Simulation summary

* Li2TiOF4 [Pnma]: r2SCAN+rVV10 formation energy from the elements -3.36 eV per atom
* Zr5Si4 [P41212]: r2SCAN lowest principal resistivity ρ_min at 300 K (phonon scattering only) 67.38 uOhm cm